Relaxed structures from a DFT study of Al(CH3)2 adsorbed on Al-terminated γ-TiAl(110) precovered with 10.2 CH3 per nm²

They can include metastable forms and reference structures, such as a clean host or a free molecule. Learned potentials proposed many of the starting structures, and made any amorphous part.

A slab (Al48C14H42Ti36), relaxed in rev-vdW-DF2 with the first 48 atoms held:
140
Lattice="12.1905 0 0 -4.0635 11.2331 0 0 0 25" pbc="T T F"
Al 0 1.404 6
Al 4.064 1.404 6
Al 8.127 1.404 6
Al 0 4.212 6
Al 4.064 4.212 6
Al 8.127 4.212 6
Al 0 7.021 6
Al 4.064 7.021 6
Al 8.127 7.021 6
Al 0 9.829 6
Al 4.064 9.829 6
Al 8.127 9.829 6
Ti 2.032 0 7.404
Ti 6.095 0 7.404
Ti 10.159 0 7.404
Ti 2.032 2.808 7.404
Ti 6.095 2.808 7.404
Ti 10.159 2.808 7.404
Ti -2.032 5.617 7.404
Ti 2.032 5.617 7.404
Ti 6.095 5.617 7.404
Ti -2.032 8.425 7.404
Ti 2.032 8.425 7.404
Ti 6.095 8.425 7.404
Al 0 1.404 8.808
Al 4.064 1.404 8.808
Al 8.127 1.404 8.808
Al 0 4.212 8.808
Al 4.064 4.212 8.808
Al 8.127 4.212 8.808
Al 0 7.021 8.808
Al 4.064 7.021 8.808
Al 8.127 7.021 8.808
Al 0 9.829 8.808
Al 4.064 9.829 8.808
Al 8.127 9.829 8.808
Ti 2.032 0 10.212
Ti 6.095 0 10.212
Ti 10.159 0 10.212
Ti 2.032 2.808 10.212
Ti 6.095 2.808 10.212
Ti 10.159 2.808 10.212
Ti -2.032 5.617 10.212
Ti 2.032 5.617 10.212
Ti 6.095 5.617 10.212
Ti -2.032 8.425 10.212
Ti 2.032 8.425 10.212
Ti 6.095 8.425 10.212
Al 0.013 1.399 11.618
Al 4.051 1.438 11.551
Al -0.02 4.204 11.615
Al 8.144 4.205 11.649
Al -0.023 7.006 11.625
Al 8.133 7.015 11.56
Al -0.015 9.827 11.593
Al 8.148 9.801 11.633
Al 8.161 1.403 11.675
Al 4.038 4.229 11.67
Al 4.049 7.005 11.691
Al 4.085 9.85 11.68
Ti 6.043 0.005 12.885
Ti 1.964 2.831 13.035
Ti 6.098 2.83 12.967
Ti 1.929 5.587 13.035
Ti 6.077 5.619 13.04
Ti 1.981 8.445 12.975
Ti 6.097 8.437 13.02
Ti -1.987 11.218 12.963
Ti 6.209 11.229 13.04
Ti 10.215 2.777 13.068
Ti -2.007 5.597 13.062
Ti -1.966 8.413 13.051
Al 8.116 7.014 14.118
Al 4.085 1.423 14.171
Al 8.179 9.8 14.529
Al 3.788 9.913 14.538
Al 0.198 1.342 14.64
Al 8.073 4.164 14.569
Al 0.062 9.941 14.602
Al -0.168 4.188 14.695
C 1.975 4.195 14.826
H 2.757 5.039 14.753
Al 0.519 7.142 14.801
Al 3.359 7.231 14.835
H 9.557 0.416 14.857
C 10.24 1.328 14.868
H 9.554 2.266 14.872
H 2.586 3.206 14.852
H 5.583 6.162 14.911
C 6.273 7.1 14.925
H -1.625 6.103 14.997
C -2.266 7.057 14.968
H -1.631 8.024 14.979
H 5.681 8.078 14.954
Al 6.853 1.394 15.059
Al 5.162 3.83 15.13
H 10.525 1.327 15.938
H 1.745 4.259 15.904
H 6.596 7.048 15.981
H 9.59 7.084 16.022
C 0.906 1.3 16.531
C 8.164 9.446 16.523
C 4.445 9.898 16.469
H 1.591 0.447 16.627
C -0.684 4.081 16.649
C 8.111 4.577 16.558
C 0.038 10.313 16.592
H 1.492 2.207 16.739
H 5.086 9.035 16.69
H 5.026 10.794 16.721
H 3.882 0.141 16.797
H 10.865 3.204 16.826
H 8.696 5.479 16.794
C 3.617 6.823 16.768
C 0.379 7.106 16.797
H 7.809 8.443 16.811
H -3.015 9.567 16.94
C 7.139 1.433 17.026
C 4.52 3.691 17.013
H 7.108 4.732 16.985
H -1.269 4.96 16.953
H 1.022 10.089 17.036
H 7.507 10.165 17.037
H 8.574 3.755 17.122
H 3.463 3.961 17.128
H 3.008 5.964 17.075
H 4.65 6.63 17.088
H -0.718 9.719 17.13
H 0.759 6.165 17.215
H -0.636 7.257 17.191
H 1.005 7.918 17.189
H 3.586 9.858 17.155
H 0.14 1.21 17.317
H 8.203 1.363 17.296
H 4.62 2.642 17.331
H 0.167 3.998 17.343
H 3.255 7.69 17.337
H 6.62 0.588 17.503
H 6.754 2.361 17.464
H 5.09 4.31 17.721

A slab (Al48C14H42Ti36), relaxed in rev-vdW-DF2 with the first 48 atoms held:
140
Lattice="12.1905 0 0 -4.0635 11.2331 0 0 0 25" pbc="T T F"
Al 0 1.404 6
Al 4.064 1.404 6
Al 8.127 1.404 6
Al 0 4.212 6
Al 4.064 4.212 6
Al 8.127 4.212 6
Al 0 7.021 6
Al 4.064 7.021 6
Al 8.127 7.021 6
Al 0 9.829 6
Al 4.064 9.829 6
Al 8.127 9.829 6
Ti 2.032 0 7.404
Ti 6.095 0 7.404
Ti 10.159 0 7.404
Ti 2.032 2.808 7.404
Ti 6.095 2.808 7.404
Ti 10.159 2.808 7.404
Ti -2.032 5.617 7.404
Ti 2.032 5.617 7.404
Ti 6.095 5.617 7.404
Ti -2.032 8.425 7.404
Ti 2.032 8.425 7.404
Ti 6.095 8.425 7.404
Al 0 1.404 8.808
Al 4.064 1.404 8.808
Al 8.127 1.404 8.808
Al 0 4.212 8.808
Al 4.064 4.212 8.808
Al 8.127 4.212 8.808
Al 0 7.021 8.808
Al 4.064 7.021 8.808
Al 8.127 7.021 8.808
Al 0 9.829 8.808
Al 4.064 9.829 8.808
Al 8.127 9.829 8.808
Ti 2.032 0 10.212
Ti 6.095 0 10.212
Ti 10.159 0 10.212
Ti 2.032 2.808 10.212
Ti 6.095 2.808 10.212
Ti 10.159 2.808 10.212
Ti -2.032 5.617 10.212
Ti 2.032 5.617 10.212
Ti 6.095 5.617 10.212
Ti -2.032 8.425 10.212
Ti 2.032 8.425 10.212
Ti 6.095 8.425 10.212
Al -0.013 1.416 11.639
Al 8.152 1.445 11.579
Al 0.018 4.212 11.601
Al 4.036 4.238 11.622
Al 4.05 7.033 11.639
Al 0.025 7.061 11.578
Al 4.082 9.829 11.601
Al 8.1 9.854 11.622
Al 4.056 1.353 11.653
Al 8.136 4.207 11.687
Al 8.12 6.97 11.654
Al 0.009 9.823 11.686
Ti 6.019 2.799 12.943
Ti -2.108 8.416 12.943
Ti 10.103 0.051 12.993
Ti 2.014 2.844 12.981
Ti -1.894 5.598 12.986
Ti 6.034 5.607 13.004
Ti 1.976 5.668 12.992
Ti 6.078 8.46 12.981
Ti -2.093 11.224 13.004
Ti 2.17 11.215 12.986
Ti 10.229 2.847 13.063
Ti 2.102 8.464 13.063
Al 8.001 1.533 14.236
Al -0.126 7.149 14.236
Al 3.956 1.357 14.508
Al 4.03 4.21 14.541
Al 8.021 6.975 14.508
Al 8.093 9.827 14.541
H 9.232 3.645 14.64
H 1.106 9.261 14.641
Al 0.228 4.229 14.698
Al 4.292 9.846 14.699
C 10.143 4.31 14.798
C 2.017 9.926 14.798
H 10.83 2.105 14.919
H 9.715 5.358 14.867
H 2.703 7.721 14.919
H 1.588 10.974 14.866
H 10.462 0.349 15.006
C 9.972 1.367 14.951
H 2.337 5.965 15.005
C 1.846 6.983 14.95
Al 1.146 1.397 15.099
Al 6.856 4.187 15.099
Al 5.21 7.012 15.099
Al -1.271 9.804 15.098
H 10.363 4.132 15.86
H 2.236 9.749 15.86
H 9.613 1.487 15.992
H 1.487 7.102 15.991
C 4.468 1.201 16.469
C 3.734 4.268 16.546
C 8.531 6.819 16.47
C 7.798 9.886 16.546
H 4.939 0.246 16.735
H 5.187 1.997 16.698
C 0.222 4.793 16.653
H 9.002 5.865 16.735
H 9.247 7.616 16.7
C 4.287 10.408 16.654
H 7.777 0.112 16.791
H 3.04 3.463 16.815
H -0.352 5.73 16.788
H 7.104 9.082 16.817
H 3.291 5.217 16.872
H 7.356 10.835 16.872
C 7.371 3.799 16.985
C -0.756 9.414 16.985
H 3.603 1.334 17.135
C 0.868 1.557 17.062
H 8.46 3.686 17.108
H 4.652 4.122 17.134
H 1.226 4.951 17.067
H 7.665 6.949 17.135
C 4.931 7.172 17.062
H 0.333 9.301 17.109
H -3.474 9.741 17.134
H 5.291 10.565 17.067
H -0.19 1.679 17.343
H 6.906 2.858 17.32
H -0.268 4.039 17.29
H 3.873 7.294 17.342
H -1.221 8.473 17.318
H 3.797 9.653 17.29
H 1.409 2.433 17.448
H 5.473 8.047 17.449
H 1.245 0.664 17.58
H 5.307 6.278 17.58
H 7.053 4.598 17.672
H -1.074 10.213 17.673

A slab (Al48C14H42Ti36), relaxed in rev-vdW-DF2 with the first 48 atoms held:
140
Lattice="12.1905 0 0 -4.0635 11.2331 0 0 0 25" pbc="T T F"
Al 0 1.404 6
Al 4.064 1.404 6
Al 8.127 1.404 6
Al 0 4.212 6
Al 4.064 4.212 6
Al 8.127 4.212 6
Al 0 7.021 6
Al 4.064 7.021 6
Al 8.127 7.021 6
Al 0 9.829 6
Al 4.064 9.829 6
Al 8.127 9.829 6
Ti 2.032 0 7.404
Ti 6.095 0 7.404
Ti 10.159 0 7.404
Ti 2.032 2.808 7.404
Ti 6.095 2.808 7.404
Ti 10.159 2.808 7.404
Ti -2.032 5.617 7.404
Ti 2.032 5.617 7.404
Ti 6.095 5.617 7.404
Ti -2.032 8.425 7.404
Ti 2.032 8.425 7.404
Ti 6.095 8.425 7.404
Al 0 1.404 8.808
Al 4.064 1.404 8.808
Al 8.127 1.404 8.808
Al 0 4.212 8.808
Al 4.064 4.212 8.808
Al 8.127 4.212 8.808
Al 0 7.021 8.808
Al 4.064 7.021 8.808
Al 8.127 7.021 8.808
Al 0 9.829 8.808
Al 4.064 9.829 8.808
Al 8.127 9.829 8.808
Ti 2.032 0 10.212
Ti 6.095 0 10.212
Ti 10.159 0 10.212
Ti 2.032 2.808 10.212
Ti 6.095 2.808 10.212
Ti 10.159 2.808 10.212
Ti -2.032 5.617 10.212
Ti 2.032 5.617 10.212
Ti 6.095 5.617 10.212
Ti -2.032 8.425 10.212
Ti 2.032 8.425 10.212
Ti 6.095 8.425 10.212
Al 8.135 1.401 11.622
Al 4.066 4.21 11.571
Al 8.121 4.189 11.615
Al -0.006 7.009 11.567
Al 4.061 7.028 11.646
Al 8.137 7.043 11.648
Al 0.008 9.848 11.621
Al 4.059 9.814 11.635
Al -0.001 1.395 11.666
Al 4.087 1.397 11.652
Al -0.019 4.234 11.678
Al 8.136 9.841 11.673
Ti 6.103 5.569 12.923
Ti 10.121 0.002 12.978
Ti 6.115 2.741 13.05
Ti 2.039 2.834 12.966
Ti 2.031 5.678 12.972
Ti -1.981 8.445 13.006
Ti 1.979 8.445 12.992
Ti 6.075 8.421 13.037
Ti -1.955 11.226 13.007
Ti 10.12 2.84 13.063
Ti 10.086 5.593 13.05
Ti 2.07 11.224 13.052
Al 4.079 4.227 14.209
Al -0.095 7.008 14.2
Al 0.012 1.45 14.52
Al 4.034 9.77 14.545
Al 8.01 7.054 14.554
Al 8.355 1.353 14.686
Al 7.872 4.232 14.665
H -2.792 8.891 14.722
Al 0.021 9.776 14.669
H -2.885 10.7 14.67
C -2.135 9.84 14.778
H 5.492 0.43 14.864
C 6.196 1.346 14.857
H 5.527 2.288 14.889
H 10.684 3.283 14.884
Al 0.884 4.114 14.913
C 10.007 4.229 14.867
H -1.506 5.17 14.868
H 2.591 6.193 14.862
C 1.854 7.071 14.864
H 2.469 8.052 14.857
Al 3.055 1.681 15.05
Al 5.073 6.939 15.016
Al 6.713 9.586 15.252
H 6.483 1.328 15.923
H 9.758 4.236 15.944
H 1.553 7.072 15.928
H -1.963 9.863 15.867
C 0.227 1.26 16.532
C 8.704 7.006 16.47
C 8.848 1.499 16.64
C 7.249 4.197 16.587
H 9.34 6.125 16.631
C 3.693 9.781 16.554
H 6.503 3.399 16.733
H 9.33 7.888 16.672
C 0.249 9.469 16.651
H 0.657 0.295 16.831
H 9.479 2.378 16.833
C 0.471 4.652 16.792
H 6.747 5.145 16.809
H 2.986 10.585 16.807
H 9.442 0.617 16.904
H 0.884 2.038 16.943
H -0.013 5.64 16.875
C 4.533 6.528 16.899
H 3.228 8.833 16.853
H 1.251 9.125 16.931
H 11.449 1.361 17.039
C 3.542 1.729 16.981
H -0.471 8.696 16.98
H 4.633 5.451 17.104
H 3.498 6.816 17.131
H 4.609 1.553 17.179
H 7.911 6.98 17.231
C 7.072 9.64 17.203
H 4.575 9.911 17.192
H 0.046 10.372 17.247
H 8 1.544 17.34
H -0.172 3.929 17.314
H 8.04 4.061 17.339
H 3.293 2.727 17.383
H 1.421 4.71 17.355
H 8.141 9.56 17.444
H 2.967 0.993 17.563
H 5.18 7.059 17.616
H 6.574 8.768 17.655
H 6.687 10.542 17.693

A slab (Al48C14H42Ti36), relaxed in rev-vdW-DF2 with the first 48 atoms held:
140
Lattice="12.1905 0 0 -4.0635 11.2331 0 0 0 25" pbc="T T F"
Al 0 1.404 6
Al 4.064 1.404 6
Al 8.127 1.404 6
Al 0 4.212 6
Al 4.064 4.212 6
Al 8.127 4.212 6
Al 0 7.021 6
Al 4.064 7.021 6
Al 8.127 7.021 6
Al 0 9.829 6
Al 4.064 9.829 6
Al 8.127 9.829 6
Ti 2.032 0 7.404
Ti 6.095 0 7.404
Ti 10.159 0 7.404
Ti 2.032 2.808 7.404
Ti 6.095 2.808 7.404
Ti 10.159 2.808 7.404
Ti -2.032 5.617 7.404
Ti 2.032 5.617 7.404
Ti 6.095 5.617 7.404
Ti -2.032 8.425 7.404
Ti 2.032 8.425 7.404
Ti 6.095 8.425 7.404
Al 0 1.404 8.808
Al 4.064 1.404 8.808
Al 8.127 1.404 8.808
Al 0 4.212 8.808
Al 4.064 4.212 8.808
Al 8.127 4.212 8.808
Al 0 7.021 8.808
Al 4.064 7.021 8.808
Al 8.127 7.021 8.808
Al 0 9.829 8.808
Al 4.064 9.829 8.808
Al 8.127 9.829 8.808
Ti 2.032 0 10.212
Ti 6.095 0 10.212
Ti 10.159 0 10.212
Ti 2.032 2.808 10.212
Ti 6.095 2.808 10.212
Ti 10.159 2.808 10.212
Ti -2.032 5.617 10.212
Ti 2.032 5.617 10.212
Ti 6.095 5.617 10.212
Ti -2.032 8.425 10.212
Ti 2.032 8.425 10.212
Ti 6.095 8.425 10.212
Al 0.009 1.438 11.547
Al 8.122 1.417 11.634
Al 0.012 4.249 11.636
Al 4.065 4.179 11.627
Al 8.109 4.22 11.649
Al 4.069 7.018 11.61
Al 8.114 6.969 11.607
Al 4.068 9.819 11.571
Al 8.114 9.833 11.571
Al 4.061 1.376 11.687
Al 0.002 7.047 11.715
Al 0.006 9.807 11.734
Ti 10.189 0.009 12.873
Ti 10.136 2.866 12.946
Ti 6.145 8.353 12.922
Ti 1.904 0.035 13.009
Ti 2.02 2.794 13.024
Ti 6.073 2.816 13.041
Ti 2.084 5.596 12.976
Ti 10.114 5.651 13.049
Ti -2.207 8.423 13.036
Ti 6.04 5.562 13.052
Ti 2.119 8.42 13.073
Ti 2.104 11.203 13.088
Al -0.21 1.446 14.209
Al 4.383 9.817 14.233
Al 0.068 4.2 14.54
Al -0.359 9.86 14.513
Al 8.429 1.377 14.603
Al 4.257 7.049 14.611
Al 7.991 9.882 14.565
Al 3.936 4.27 14.681
Al 7.938 7.077 14.688
H 6.838 3.261 14.817
C 6.126 4.172 14.84
H 6.811 5.111 14.791
H -1.304 6.196 14.777
C -2.09 7.045 14.823
H -1.465 8.032 14.752
H 2.349 0.446 14.912
C 1.721 1.414 14.922
Al 4.765 1.444 14.872
H 2.418 2.328 14.929
H 1.806 8.864 14.98
C 2.5 9.796 14.972
H 1.857 10.766 14.989
Al 9.316 4.018 15.134
Al 1.308 6.612 15.188
H 5.898 4.189 15.918
H -2.261 7.061 15.912
H 1.426 1.412 15.987
H 2.772 9.782 16.044
C -0.053 3.726 16.533
C -0.502 9.752 16.511
C 7.888 10.304 16.541
C 8.366 1.03 16.596
C 4.205 7.512 16.592
H -0.576 2.773 16.729
C 3.535 4.276 16.669
C 7.51 7.065 16.653
H 12.084 0.141 16.777
H 4.739 8.463 16.767
H -1.032 8.835 16.803
H -1.13 10.595 16.836
H 8.029 0.016 16.863
C 4.806 1.402 16.86
H 0.976 3.618 16.906
H 2.871 5.115 16.914
H 6.809 7.878 16.869
H 6.892 10.026 16.92
H 9.393 1.133 16.986
H 3.027 3.358 16.997
H 7.021 6.132 16.965
H 3.204 7.621 17.035
H 7.725 1.733 17.147
C 8.97 4.211 17.074
C 0.784 6.846 17.089
H 8.641 9.749 17.123
H 0.431 9.798 17.086
H 5.403 0.534 17.178
H 5.327 2.304 17.217
H -0.542 4.485 17.157
H 4.734 6.744 17.174
H -0.306 6.782 17.223
H 7.902 4.155 17.329
H 4.426 4.391 17.308
H 8.385 7.212 17.307
H 3.839 1.352 17.378
H 9.354 5.164 17.466
H 1.112 7.803 17.514
H 9.481 3.396 17.605
H 1.23 6.038 17.688

A slab (Al49C16H48Ti36), relaxed in rev-vdW-DF2 with the first 48 atoms held:
149
Lattice="12.1905 0 0 -4.0635 11.2331 0 0 0 25" pbc="T T F"
Al 0 1.404 6
Al 4.064 1.404 6
Al 8.127 1.404 6
Al 0 4.212 6
Al 4.064 4.212 6
Al 8.127 4.212 6
Al 0 7.021 6
Al 4.064 7.021 6
Al 8.127 7.021 6
Al 0 9.829 6
Al 4.064 9.829 6
Al 8.127 9.829 6
Ti 2.032 0 7.404
Ti 6.095 0 7.404
Ti 10.159 0 7.404
Ti 2.032 2.808 7.404
Ti 6.095 2.808 7.404
Ti 10.159 2.808 7.404
Ti -2.032 5.617 7.404
Ti 2.032 5.617 7.404
Ti 6.095 5.617 7.404
Ti -2.032 8.425 7.404
Ti 2.032 8.425 7.404
Ti 6.095 8.425 7.404
Al 0 1.404 8.808
Al 4.064 1.404 8.808
Al 8.127 1.404 8.808
Al 0 4.212 8.808
Al 4.064 4.212 8.808
Al 8.127 4.212 8.808
Al 0 7.021 8.808
Al 4.064 7.021 8.808
Al 8.127 7.021 8.808
Al 0 9.829 8.808
Al 4.064 9.829 8.808
Al 8.127 9.829 8.808
Ti 2.032 0 10.212
Ti 6.095 0 10.212
Ti 10.159 0 10.212
Ti 2.032 2.808 10.212
Ti 6.095 2.808 10.212
Ti 10.159 2.808 10.212
Ti -2.032 5.617 10.212
Ti 2.032 5.617 10.212
Ti 6.095 5.617 10.212
Ti -2.032 8.425 10.212
Ti 2.032 8.425 10.212
Ti 6.095 8.425 10.212
Al 8.121 1.422 11.592
Al 8.117 4.225 11.605
Al 0.007 6.983 11.602
Al 4.063 7.016 11.576
Al 4.047 9.816 11.604
Al 0.028 9.857 11.614
Al -0.007 1.392 11.654
Al 4.097 1.421 11.662
Al 0.006 4.207 11.681
Al 4.069 4.214 11.675
Al 8.116 7.056 11.671
Al 8.121 9.837 11.684
Ti 10.065 0.01 12.951
Ti 6.158 0.054 13.009
Ti 2.039 2.785 12.99
Ti 6.179 2.817 13.039
Ti 10.093 2.808 13.022
Ti 6.118 5.643 13.023
Ti 10.104 5.572 12.979
Ti -1.977 8.447 12.972
Ti 1.984 8.428 13.005
Ti 6.055 8.458 13.028
Ti -1.95 11.218 12.982
Ti 2.009 5.654 13.137
Al 4 7.074 14.17
Al -0.03 1.361 14.447
Al -0.154 7.047 14.362
Al 4.007 4.238 14.546
Al 3.875 9.832 14.516
Al 8.027 4.209 14.632
H -2.785 8.924 14.626
Al 0.093 9.832 14.594
Al 8.341 1.365 14.689
H -1.224 5.024 14.677
C -2.061 9.866 14.736
H -2.807 10.739 14.665
H 5.437 0.55 14.798
C 6.165 1.435 14.837
H 5.52 2.392 14.845
H 10.799 3.197 14.792
C 10.178 4.192 14.791
Al 8.792 6.941 14.757
C 5.888 7.04 14.942
H 6.596 7.94 14.942
H 6.486 6.059 14.956
Al 2.901 1.586 15.102
Al 1.204 3.989 15.14
Al 6.49 10.344 15.329
Al 1.87 6.535 15.775
H -1.93 9.822 15.831
H 6.418 1.403 15.912
H 9.978 4.253 15.874
H 5.555 7.06 15.997
C 0.147 1.038 16.46
C 4.328 4.25 16.543
C -0.311 6.946 16.477
H -0.963 7.825 16.523
C 3.753 9.812 16.537
C 7.566 4.259 16.604
H -0.925 6.052 16.628
C 0.529 9.847 16.56
H 0.527 0.051 16.745
C 8.838 1.501 16.654
C 8.707 7.128 16.735
H 9.506 2.357 16.831
H 4.868 5.158 16.841
H 3.207 8.899 16.78
H 1.208 9.018 16.787
H 3.117 10.657 16.831
H 0.869 1.747 16.868
H 4.94 3.399 16.864
H 6.958 3.384 16.86
H 6.972 5.139 16.873
H 1.063 10.757 16.853
H 9.381 0.61 16.997
H 11.405 1.217 17.012
C 3.284 1.348 17.041
C 0.657 4.041 17.095
H 3.402 4.218 17.13
H 9.221 8.038 17.074
H -0.362 3.633 17.192
H 9.244 6.276 17.175
H 7.703 7.131 17.171
C 6.884 9.692 17.17
H -0.337 9.751 17.231
H 4.627 9.832 17.19
H 4.357 1.322 17.27
H 7.988 1.605 17.346
H 8.441 4.244 17.271
H 7.952 9.529 17.347
H 2.834 0.427 17.432
H 0.305 7.05 17.382
H 6.362 8.749 17.39
H 2.865 2.189 17.607
H 0.655 5.009 17.602
C 2.714 6.796 17.572
H 3.801 6.954 17.552
H 1.319 3.394 17.687
H 6.551 10.435 17.911
H 2.269 7.646 18.112
H 2.536 5.893 18.175

A slab (Al49C16H48Ti36), relaxed in rev-vdW-DF2 with the first 48 atoms held:
149
Lattice="12.1905 0 0 -4.0635 11.2331 0 0 0 25" pbc="T T F"
Al 0 1.404 6
Al 4.064 1.404 6
Al 8.127 1.404 6
Al 0 4.212 6
Al 4.064 4.212 6
Al 8.127 4.212 6
Al 0 7.021 6
Al 4.064 7.021 6
Al 8.127 7.021 6
Al 0 9.829 6
Al 4.064 9.829 6
Al 8.127 9.829 6
Ti 2.032 0 7.404
Ti 6.095 0 7.404
Ti 10.159 0 7.404
Ti 2.032 2.808 7.404
Ti 6.095 2.808 7.404
Ti 10.159 2.808 7.404
Ti -2.032 5.617 7.404
Ti 2.032 5.617 7.404
Ti 6.095 5.617 7.404
Ti -2.032 8.425 7.404
Ti 2.032 8.425 7.404
Ti 6.095 8.425 7.404
Al 0 1.404 8.808
Al 4.064 1.404 8.808
Al 8.127 1.404 8.808
Al 0 4.212 8.808
Al 4.064 4.212 8.808
Al 8.127 4.212 8.808
Al 0 7.021 8.808
Al 4.064 7.021 8.808
Al 8.127 7.021 8.808
Al 0 9.829 8.808
Al 4.064 9.829 8.808
Al 8.127 9.829 8.808
Ti 2.032 0 10.212
Ti 6.095 0 10.212
Ti 10.159 0 10.212
Ti 2.032 2.808 10.212
Ti 6.095 2.808 10.212
Ti 10.159 2.808 10.212
Ti -2.032 5.617 10.212
Ti 2.032 5.617 10.212
Ti 6.095 5.617 10.212
Ti -2.032 8.425 10.212
Ti 2.032 8.425 10.212
Ti 6.095 8.425 10.212
Al 8.123 1.41 11.595
Al 8.12 4.222 11.602
Al 0.001 6.978 11.603
Al 4.066 7.018 11.572
Al 4.051 9.817 11.586
Al 0.029 9.858 11.613
Al -0.013 1.384 11.666
Al 4.1 1.425 11.659
Al 0.001 4.202 11.685
Al 4.074 4.218 11.677
Al 8.118 7.06 11.667
Al 8.12 9.841 11.694
Ti 6.154 0.058 13.012
Ti 2.049 2.796 12.984
Ti 6.191 2.823 13.041
Ti 10.08 2.791 13.027
Ti 6.132 5.646 13.022
Ti 10.095 5.57 12.979
Ti 1.972 8.412 13.005
Ti -1.976 8.452 12.968
Ti 6.056 8.461 13.03
Ti -1.949 11.223 12.979
Ti 5.991 11.218 12.987
Ti 2.004 5.652 13.131
Al 4.002 7.062 14.154
Al -0.006 1.396 14.433
Al -0.173 7.044 14.371
Al 3.833 9.808 14.396
Al 4.006 4.243 14.548
Al 8.029 4.216 14.644
H -2.775 8.929 14.631
Al 0.086 9.837 14.586
Al 8.322 1.358 14.68
H -1.217 5.01 14.663
Al 8.786 6.949 14.744
C -2.062 9.876 14.74
H -2.818 10.736 14.661
H 5.397 0.583 14.784
C 6.152 1.442 14.845
H 10.792 3.182 14.789
C 10.181 4.183 14.79
H 5.533 2.416 14.854
C 5.885 7.06 14.945
H 6.498 6.091 14.963
H 6.581 7.965 14.972
Al 2.91 1.592 15.094
Al 1.2 3.994 15.138
Al 6.009 10.294 15.611
Al 1.88 6.553 15.744
H -1.929 9.835 15.835
H 6.393 1.396 15.922
H 9.996 4.252 15.874
H 5.527 7.056 15.993
C 0.138 1.028 16.416
H 2.928 9.727 16.428
C 4.333 4.263 16.546
C -0.34 6.956 16.48
C 4.024 9.666 16.497
C 0.579 9.858 16.544
C 7.583 4.282 16.622
H -0.957 6.064 16.639
H -0.985 7.839 16.558
H -3.684 11.218 16.635
C 8.812 1.476 16.664
C 8.66 7.201 16.713
H 9.316 2.436 16.844
H 4.896 5.161 16.83
H 1.206 8.987 16.766
H 1.166 10.745 16.816
H 0.93 1.619 16.878
H 4.927 3.404 16.876
H 7.005 3.393 16.908
H 6.963 5.149 16.878
H 4.247 8.663 16.873
C 3.302 1.343 17.031
H 11.413 1.289 16.962
H 9.153 8.132 17.028
H 9.526 0.734 17.055
C 0.641 4.008 17.085
H 3.408 4.264 17.137
H 7.647 7.205 17.127
H -0.368 3.577 17.174
H 9.201 6.376 17.197
H -0.27 9.812 17.244
H 4.375 1.296 17.257
H 7.949 1.427 17.35
H 8.463 4.317 17.283
H 4.258 10.378 17.298
H 2.834 0.43 17.422
H 0.306 7.038 17.366
H 7.855 9.599 17.416
C 6.773 9.741 17.372
H 2.9 2.192 17.6
H 0.618 4.974 17.594
C 2.681 6.833 17.553
H 3.778 6.798 17.581
H 1.315 3.367 17.669
H 6.296 8.804 17.698
H 2.366 7.789 17.997
H 6.516 10.508 18.12
H 2.332 6.026 18.217
